First-principles data

Task: estimate the MACE-MPA-0 (machine-learned potential) result for a neutral Sb-on-Sn antisite defect in Mg₄SnSb in P4/mmm (48-atom cell, from the pure elements).
Answer: formation enthalpy 0.20 eV